{"formula": "3C-SiC", "sg": "F-43m", "case": "Zn on C's site, charge +4, Zn relaxed off the site, like an interstitial beside a vacancy", "xc": "HSE06", "remark": "from a small supercell, whose images affect the defect strongly", "Zn self-force constant along the softest principal axis [eV/Å²]": 7.8, "intermediate principal on-site spring constant k_mid of zinc [eV/Å²]": 14.9, "on-site IFC of Zn (stiffest axis) [eV/Å²]": 14.9}